Relaxed structures from a DFT study of the step SiHCl3(g) → SiCl3* + H* (at the two atoms of one dimer (bare Si and bare Ge)) on clean Si(001)-2×1

They can include metastable forms, forms that only their symmetry keeps from distorting, and reference structures, such as a clean host or a free molecule. Many lattices were held, and may come from another functional. Learned potentials proposed many of the starting structures, and made any amorphous part.

A slab (3 Cl, 1 Ge, 33 H and 112 Si atoms), relaxed in r2SCAN+rVV10 with the first 64 atoms held:
149
Lattice="15.3748 0 0 0 15.3748 0 0 0 23" pbc="T T F"
H 1.922 0.789 4.75
H 5.766 0.789 4.75
H 9.609 0.789 4.75
H 13.453 0.789 4.75
H 1.922 3.055 4.75
H 5.766 3.055 4.75
H 9.609 3.055 4.75
H 13.453 3.055 4.75
H 1.922 4.633 4.75
H 5.766 4.633 4.75
H 9.609 4.633 4.75
H 13.453 4.633 4.75
H 1.922 6.899 4.75
H 5.766 6.899 4.75
H 9.609 6.899 4.75
H 13.453 6.899 4.75
H 1.922 8.476 4.75
H 5.766 8.476 4.75
H 9.609 8.476 4.75
H 13.453 8.476 4.75
H 1.922 10.742 4.75
H 5.766 10.742 4.75
H 9.609 10.742 4.75
H 13.453 10.742 4.75
H 1.922 12.32 4.75
H 5.766 12.32 4.75
H 9.609 12.32 4.75
H 13.453 12.32 4.75
H 1.922 14.586 4.75
H 5.766 14.586 4.75
H 9.609 14.586 4.75
H 13.453 14.586 4.75
Si 1.922 1.922 5.718
Si 5.766 1.922 5.718
Si 9.609 1.922 5.718
Si 13.453 1.922 5.718
Si 1.922 5.766 5.718
Si 5.766 5.766 5.718
Si 9.609 5.766 5.718
Si 13.453 5.766 5.718
Si 1.922 9.609 5.718
Si 5.766 9.609 5.718
Si 9.609 9.609 5.718
Si 13.453 9.609 5.718
Si 1.922 13.453 5.718
Si 5.766 13.453 5.718
Si 9.609 13.453 5.718
Si 13.453 13.453 5.718
Si 0 1.922 7.077
Si 3.844 1.922 7.077
Si 7.687 1.922 7.077
Si 11.531 1.922 7.077
Si 0 5.766 7.077
Si 3.844 5.766 7.077
Si 7.687 5.766 7.077
Si 11.531 5.766 7.077
Si 0 9.609 7.077
Si 3.844 9.609 7.077
Si 7.687 9.609 7.077
Si 11.531 9.609 7.077
Si 0 13.453 7.077
Si 3.844 13.453 7.077
Si 7.687 13.453 7.077
Si 11.531 13.453 7.077
Si 3.91 0 8.43
Si 7.677 0 8.436
Si 11.597 0 8.431
Si 15.359 0 8.435
Si 3.861 3.844 8.435
Si 7.627 3.843 8.433
Si 11.545 3.842 8.434
Si 15.317 3.841 8.426
Si 3.904 7.687 8.431
Si 7.657 7.688 8.425
Si 11.587 7.687 8.427
Si 15.36 7.687 8.433
Si 3.864 11.532 8.433
Si 7.629 11.531 8.435
Si 11.545 11.532 8.435
Si 15.317 11.533 8.427
Si 1.956 0.001 9.686
Si 9.646 0.001 9.694
Si 1.891 3.846 9.689
Si 9.58 3.843 9.697
Si 1.952 7.687 9.691
Si 9.625 7.689 9.668
Si 1.895 11.532 9.685
Si 9.582 11.53 9.701
Si 5.796 0 9.889
Si 13.481 0 9.892
Si 5.739 3.845 9.891
Si 13.43 3.833 9.877
Si 5.787 7.687 9.892
Si 13.476 7.688 9.879
Si 5.74 11.529 9.891
Si 13.43 11.539 9.879
Si 1.922 1.923 11.012
Si 9.611 1.921 11.027
Si 1.916 5.766 11.019
Si 9.565 5.778 10.99
Si 1.921 9.613 11.011
Si 9.571 9.597 10.999
Si 1.923 13.453 11.01
Si 9.612 13.455 11.025
Si 5.765 1.921 11.296
Si 13.453 1.921 11.3
Si 5.769 5.764 11.301
Si 13.472 5.757 11.272
Si 5.771 9.61 11.301
Si 13.472 9.616 11.275
Si 5.765 13.454 11.296
Si 13.453 13.452 11.301
Si 3.737 1.817 12.547
Si 0.108 2.026 12.547
Si 7.806 5.706 12.541
Si 11.418 5.77 12.456
Si 3.736 5.872 12.547
Si 3.738 9.503 12.543
Si 11.424 9.6 12.474
Si 0.11 9.716 12.545
Si 7.807 9.664 12.545
Si 0.109 13.344 12.547
Si 3.737 13.56 12.546
Si 11.43 1.8 12.566
Si 7.789 2.021 12.557
Si 0.102 5.653 12.558
Si 7.791 13.354 12.554
Si 11.429 13.574 12.564
Si 8.68 0 13.296
Si 2.852 3.845 13.282
Si 10.498 3.8 13.285
Si 0.977 7.685 13.29
Si 2.855 11.53 13.279
Si 10.498 11.575 13.287
Si 0.993 15.373 13.281
Si 8.302 7.683 13.73
Ge 10.747 7.679 13.746
Si 3.217 0.001 14.003
Si 10.907 0 14.026
Si 0.627 3.837 14.01
Si 8.284 3.861 13.98
Si 3.208 7.689 14.001
Si 0.63 11.529 14.004
Si 8.284 11.515 13.977
H 7.822 7.681 15.141
Cl 13.438 9.043 15.74
Si 11.955 7.621 15.783
Cl 12.879 5.802 15.998
Cl 10.796 7.965 17.421

A slab (3 Cl, 1 Ge, 33 H and 112 Si atoms), relaxed in rev-vdW-DF2 with the first 64 atoms held:
149
Lattice="15.3748 0 0 0 15.3748 0 0 0 23" pbc="T T F"
H 1.922 0.789 4.75
H 5.766 0.789 4.75
H 9.609 0.789 4.75
H 13.453 0.789 4.75
H 1.922 3.055 4.75
H 5.766 3.055 4.75
H 9.609 3.055 4.75
H 13.453 3.055 4.75
H 1.922 4.633 4.75
H 5.766 4.633 4.75
H 9.609 4.633 4.75
H 13.453 4.633 4.75
H 1.922 6.899 4.75
H 5.766 6.899 4.75
H 9.609 6.899 4.75
H 13.453 6.899 4.75
H 1.922 8.476 4.75
H 5.766 8.476 4.75
H 9.609 8.476 4.75
H 13.453 8.476 4.75
H 1.922 10.742 4.75
H 5.766 10.742 4.75
H 9.609 10.742 4.75
H 13.453 10.742 4.75
H 1.922 12.32 4.75
H 5.766 12.32 4.75
H 9.609 12.32 4.75
H 13.453 12.32 4.75
H 1.922 14.586 4.75
H 5.766 14.586 4.75
H 9.609 14.586 4.75
H 13.453 14.586 4.75
Si 1.922 1.922 5.718
Si 5.766 1.922 5.718
Si 9.609 1.922 5.718
Si 13.453 1.922 5.718
Si 1.922 5.766 5.718
Si 5.766 5.766 5.718
Si 9.609 5.766 5.718
Si 13.453 5.766 5.718
Si 1.922 9.609 5.718
Si 5.766 9.609 5.718
Si 9.609 9.609 5.718
Si 13.453 9.609 5.718
Si 1.922 13.453 5.718
Si 5.766 13.453 5.718
Si 9.609 13.453 5.718
Si 13.453 13.453 5.718
Si 0 1.922 7.077
Si 3.844 1.922 7.077
Si 7.687 1.922 7.077
Si 11.531 1.922 7.077
Si 0 5.766 7.077
Si 3.844 5.766 7.077
Si 7.687 5.766 7.077
Si 11.531 5.766 7.077
Si 0 9.609 7.077
Si 3.844 9.609 7.077
Si 7.687 9.609 7.077
Si 11.531 9.609 7.077
Si 0 13.453 7.077
Si 3.844 13.453 7.077
Si 7.687 13.453 7.077
Si 11.531 13.453 7.077
Si 3.91 0 8.444
Si 7.677 0 8.448
Si 11.598 0 8.445
Si 15.36 0 8.448
Si 3.86 3.844 8.446
Si 7.625 3.842 8.446
Si 11.544 3.842 8.446
Si 15.317 3.841 8.44
Si 3.904 7.687 8.444
Si 7.656 7.688 8.436
Si 11.588 7.687 8.439
Si 15.361 7.688 8.444
Si 3.863 11.532 8.445
Si 7.628 11.532 8.447
Si 11.545 11.532 8.446
Si 15.317 11.533 8.44
Si 1.955 0.001 9.714
Si 9.646 0.001 9.719
Si 1.892 3.846 9.716
Si 9.579 3.842 9.721
Si 1.951 7.688 9.718
Si 9.623 7.69 9.691
Si 1.896 11.533 9.712
Si 9.582 11.531 9.726
Si 5.798 0.001 9.909
Si 13.483 0 9.913
Si 5.736 3.845 9.91
Si 13.429 3.833 9.896
Si 5.788 7.687 9.911
Si 13.478 7.688 9.897
Si 5.738 11.529 9.91
Si 13.428 11.54 9.898
Si 9.561 5.777 11.023
Si 1.921 9.613 11.05
Si 9.569 9.598 11.034
Si 1.923 13.453 11.05
Si 1.922 1.923 11.051
Si 9.61 1.921 11.065
Si 1.915 5.766 11.058
Si 9.611 13.456 11.062
Si 5.764 1.922 11.324
Si 13.453 1.922 11.329
Si 5.767 5.763 11.328
Si 13.476 5.757 11.297
Si 5.77 9.611 11.328
Si 13.476 9.616 11.3
Si 5.765 13.454 11.323
Si 13.453 13.452 11.33
Si 11.423 5.766 12.49
Si 11.43 9.606 12.511
Si 3.742 1.809 12.593
Si 11.435 1.79 12.612
Si 0.102 2.037 12.595
Si 7.783 2.031 12.602
Si 0.097 5.645 12.605
Si 7.8 5.695 12.582
Si 3.741 5.883 12.593
Si 3.743 9.493 12.589
Si 0.106 9.727 12.591
Si 7.801 9.676 12.587
Si 0.104 13.335 12.594
Si 7.784 13.346 12.599
Si 3.743 13.57 12.592
Si 11.434 13.586 12.61
Si 0.993 -0.001 13.329
Si 8.68 0.001 13.344
Si 2.85 3.846 13.329
Si 10.491 3.796 13.335
Si 0.979 7.687 13.339
Si 2.854 11.53 13.326
Si 10.489 11.582 13.336
Si 8.28 7.683 13.774
Ge 10.74 7.68 13.786
Si 3.233 0.001 14.093
Si 10.924 0 14.116
Si 0.609 3.839 14.103
Si 8.259 3.863 14.071
Si 3.226 7.689 14.093
Si 0.613 11.53 14.095
Si 8.259 11.514 14.069
H 7.804 7.681 15.2
Si 11.977 7.611 15.822
Cl 13.484 9.038 15.771
Cl 12.91 5.773 16.026
Cl 10.837 7.954 17.498

A slab (3 Cl, 1 Ge, 33 H and 112 Si atoms), relaxed in PBEsol with the first 64 atoms held:
149
Lattice="15.3748 0 0 0 15.3748 0 0 0 23" pbc="T T F"
H 1.922 0.789 4.75
H 5.766 0.789 4.75
H 9.609 0.789 4.75
H 13.453 0.789 4.75
H 1.922 3.055 4.75
H 5.766 3.055 4.75
H 9.609 3.055 4.75
H 13.453 3.055 4.75
H 1.922 4.633 4.75
H 5.766 4.633 4.75
H 9.609 4.633 4.75
H 13.453 4.633 4.75
H 1.922 6.899 4.75
H 5.766 6.899 4.75
H 9.609 6.899 4.75
H 13.453 6.899 4.75
H 1.922 8.476 4.75
H 5.766 8.476 4.75
H 9.609 8.476 4.75
H 13.453 8.476 4.75
H 1.922 10.742 4.75
H 5.766 10.742 4.75
H 9.609 10.742 4.75
H 13.453 10.742 4.75
H 1.922 12.32 4.75
H 5.766 12.32 4.75
H 9.609 12.32 4.75
H 13.453 12.32 4.75
H 1.922 14.586 4.75
H 5.766 14.586 4.75
H 9.609 14.586 4.75
H 13.453 14.586 4.75
Si 1.922 1.922 5.718
Si 5.766 1.922 5.718
Si 9.609 1.922 5.718
Si 13.453 1.922 5.718
Si 1.922 5.766 5.718
Si 5.766 5.766 5.718
Si 9.609 5.766 5.718
Si 13.453 5.766 5.718
Si 1.922 9.609 5.718
Si 5.766 9.609 5.718
Si 9.609 9.609 5.718
Si 13.453 9.609 5.718
Si 1.922 13.453 5.718
Si 5.766 13.453 5.718
Si 9.609 13.453 5.718
Si 13.453 13.453 5.718
Si 0 1.922 7.077
Si 3.844 1.922 7.077
Si 7.687 1.922 7.077
Si 11.531 1.922 7.077
Si 0 5.766 7.077
Si 3.844 5.766 7.077
Si 7.687 5.766 7.077
Si 11.531 5.766 7.077
Si 0 9.609 7.077
Si 3.844 9.609 7.077
Si 7.687 9.609 7.077
Si 11.531 9.609 7.077
Si 0 13.453 7.077
Si 3.844 13.453 7.077
Si 7.687 13.453 7.077
Si 11.531 13.453 7.077
Si 3.915 0 8.43
Si 7.677 0 8.435
Si 11.603 0 8.431
Si 15.36 0 8.434
Si 3.862 3.844 8.434
Si 7.622 3.843 8.435
Si 11.544 3.842 8.434
Si 15.311 3.841 8.426
Si 3.912 7.687 8.432
Si 7.657 7.688 8.424
Si 11.594 7.687 8.427
Si 15.362 7.688 8.432
Si 3.864 11.531 8.433
Si 7.624 11.531 8.436
Si 11.545 11.532 8.434
Si 15.311 11.533 8.427
Si 1.957 0.001 9.687
Si 9.649 0.002 9.691
Si 1.891 3.845 9.687
Si 9.578 3.843 9.7
Si 1.955 7.688 9.69
Si 9.627 7.69 9.667
Si 1.893 11.532 9.685
Si 9.58 11.53 9.703
Si 5.8 0.001 9.888
Si 13.486 0 9.892
Si 5.736 3.846 9.892
Si 13.426 3.832 9.877
Si 5.792 7.687 9.894
Si 13.481 7.688 9.879
Si 5.737 11.529 9.892
Si 13.426 11.541 9.879
Si 1.921 1.923 11.015
Si 9.609 1.919 11.03
Si 1.919 5.765 11.02
Si 9.568 5.779 10.995
Si 1.921 9.613 11.016
Si 9.573 9.597 11.004
Si 1.921 13.453 11.015
Si 9.61 13.458 11.026
Si 5.762 1.921 11.292
Si 13.452 1.92 11.298
Si 5.771 5.764 11.299
Si 13.478 5.756 11.267
Si 5.773 9.61 11.299
Si 13.477 9.617 11.27
Si 5.763 13.455 11.291
Si 13.452 13.453 11.299
Si 3.739 1.801 12.547
Si 0.104 2.043 12.547
Si 7.806 5.692 12.541
Si 11.428 5.771 12.457
Si 3.741 5.889 12.545
Si 3.742 9.487 12.542
Si 11.432 9.602 12.474
Si 0.108 9.733 12.548
Si 7.807 9.68 12.546
Si 0.105 13.327 12.548
Si 3.739 13.577 12.546
Si 11.431 1.779 12.565
Si 7.783 2.036 12.554
Si 0.104 5.636 12.555
Si 7.785 13.34 12.55
Si 11.43 13.598 12.562
Si 2.835 3.846 13.236
Si 10.475 3.789 13.237
Si 0.995 7.685 13.243
Si 2.838 11.53 13.234
Si 10.472 11.589 13.235
Si 1.008 15.372 13.234
Si 8.692 0.001 13.251
Si 8.299 7.684 13.715
Ge 10.739 7.682 13.741
Si 3.215 0.001 14.03
Si 0.626 3.838 14.037
Si 8.277 3.859 14.005
Si 3.21 7.689 14.025
Si 0.628 11.529 14.034
Si 8.276 11.518 14.004
Si 10.904 0 14.056
H 7.832 7.681 15.148
Cl 13.437 9.04 15.749
Si 11.934 7.63 15.794
Cl 12.839 5.799 16.038
Cl 10.777 7.996 17.439
